Simulation summary

* SrCaMg2Ag4 [Pmm2]: DFT-r2SCAN (remark: doubtful: the cell and its end members may not have kept one structure) ΔE<sub>mix</sub> vs. Pmm2 SrCaAg<sub>6</sub> and Pmm2 SrCaMg<sub>6</sub> -92.43 meV/atom